Simulation summary

crystal  functional  shortest distance to an In atom at the transition state of the lowest-barrier hop [angstrom]  Δz from the clean surface's topmost atom, at the saddle point of the hop with the lowest activation energy [angstrom]  net Bader charge at the saddle point of the lowest-energy hopping path [e]  abs(m<sub>s</sub>) of the adatom from Hirshfeld partitioning, saddle point of the lowest-barrier hop [μ_B]
single Cl adatom on clean InAs(110)  r2SCAN+rVV10  2.71  0.91  -0.67  0.03